Simulation summary

We ran HISS on a (110)-oriented surface of tetragonal AuV8 (No. 139) (12.5-Å-thick slab) and found that its N(E) within ~0.2 eV of EF is 0.710 states/eV per atom.
When a (100) film of MnAl (about 8 Å thick (on the ordered crystal's own axes), with Ga for the outermost Al) is calculated with DFT (PBEsol), the N(E) within ~0.2 eV of EF is 0.697 states/eV per atom, the spin polarisation in the vicinity of the Fermi level is -37.65 % and the maximum site-projected spin moment is 2.814 μ_B.
We ran HISS on a (101) film of RuIrCu (about 10 Å thick, with Ni for the outermost Cu) and found that its N(E) within ~0.2 eV of EF is 0.627 states/eV per atom.
We ran DFT-LDA on a (100)-oriented surface of tetragonal CuNi2Zr (No. 139) (7.6-Å-thick slab) and found that its N(E) within ~0.2 eV of EF is 0.873 states/eV per atom.
When a (110)-oriented surface of tetragonal ZnRu3Si2 (No. 123) (8.2-Å-thick slab) is calculated with r2SCAN meta-GGA, the N(E) within ~0.2 eV of EF is 0.691 states/eV per atom.
We ran HSE06 hybrid DFT on a (10-10)-oriented surface of rhombohedral BiLa2S (No. 166) (7.6-Å-thick slab) and found that its N(E) within ~0.2 eV of EF is 0.532 states/eV per atom.
We ran r²SCAN+rVV10 on the (110) surface of HfTa2Mn3 (P4/mmm) (8.6 Å film) (remark: doubtful) and found that its N(E) within ~0.2 eV of EF is 0.706 states/eV per atom.
When a (11-20)-oriented surface of trigonal Cu3NiSr2Si2 (No. 156) (4.1-Å-thick slab) is calculated with DFT (PBEsol), the N(E) within ~0.2 eV of EF is 0.649 states/eV per atom.
We ran DFT (PBEsol) on Ti3Pd4In2 (P-3m1) and found that its N(E) within ~0.2 eV of EF is 0.821 states/eV per atom, its spin polarisation in the vicinity of the Fermi level is 7.18 % and its maximum site-projected spin moment is 0.250 μ_B.
When a (100)-oriented surface of tetragonal CuAuPtTi (No. 119) (11.7-Å-thick slab) is calculated with r²SCAN+SOC (remark: doubtful), the N(E) within ~0.2 eV of EF is 0.683 states/eV per atom.
We ran WC on orthorhombic AgW5 (No. 65) and found that its N(E) within ~0.2 eV of EF is 0.886 states/eV per atom.
We ran DFT (PBEsol) on a (100)-oriented surface of tetragonal CoFeTa4 (No. 97) (6.0-Å-thick slab) and found that its N(E) within ~0.2 eV of EF is 1.181 states/eV per atom.
When the (010) surface of La2GaAl5 (Amm2) (16.5 Å film) is calculated with r2SCAN meta-GGA (remark: doubtful), the N(E) within ~0.2 eV of EF is 0.454 states/eV per atom.
We ran DFT-LDA on a (110)-oriented surface of cubic RuPu (No. 221) (14.1-Å-thick slab) (remark: doubtful) and found that its N(E) within ~0.2 eV of EF is 2.810 states/eV per atom, its spin polarisation in the vicinity of the Fermi level is 76.37 % and its maximum site-projected spin moment is 4.751 μ_B.
We ran r²SCAN+rVV10 on a (110)-oriented surface of cubic NiPdSb (No. 216) (8.3-Å-thick slab) and found that its N(E) within ~0.2 eV of EF is 0.713 states/eV per atom.
We ran r²SCAN+SOC on a (100)-oriented surface of tetragonal PdY2Ge2 (No. 127) (10.1-Å-thick slab) and found that its N(E) within ~0.2 eV of EF is 0.540 states/eV per atom.
When trigonal Cu3Ag2Co (No. 164) is calculated with GAM, the N(E) within ~0.2 eV of EF is 0.545 states/eV per atom, the spin polarisation in the vicinity of the Fermi level is -49.45 % and the maximum site-projected spin moment is 1.868 μ_B.
We ran HSE06 hybrid DFT on a (001) slab of AlY3Se2 (slab thickness of about 13 Å, surface indexed in the ordered cell) and found that its N(E) within ~0.2 eV of EF is 0.145 states/eV per atom.
We ran DFT (PBEsol) on the (11-20) surface of WCr3Al2C2 (P3m1) (7.2 Å film) (remark: doubtful) and found that its N(E) within ~0.2 eV of EF is 0.760 states/eV per atom, its spin polarisation in the vicinity of the Fermi level is 9.40 % and its maximum site-projected spin moment is 1.869 μ_B.
When a (110)-oriented surface of tetragonal AgZrHfMg (No. 99) (6.7-Å-thick slab) is calculated with HSE06 hybrid DFT, the N(E) within ~0.2 eV of EF is 0.675 states/eV per atom.
We ran DFT (PBEsol) on a (100)-oriented surface of tetragonal NbSiSb (No. 129) (9.1-Å-thick slab) and found that its N(E) within ~0.2 eV of EF is 0.557 states/eV per atom.
We ran SOGGA on a (11-20)-oriented surface of trigonal InCuAgAu (No. 156) (7.5-Å-thick slab) and found that its N(E) within ~0.2 eV of EF is 0.359 states/eV per atom.
We ran PBEsol+D3(BJ) on a (001)-oriented surface of NaCl-type InAs (11.3-Å-thick slab) (remark: doubtful) and found that its N(E) within ~0.2 eV of EF is 0.531 states/eV per atom.
When a (010) slab of NbTa2P (thickness ≈ 14 Å, indices referred to the ordered cell, V substituted for the outermost Nb) is calculated with DFT (PBEsol), the N(E) within ~0.2 eV of EF is 0.768 states/eV per atom.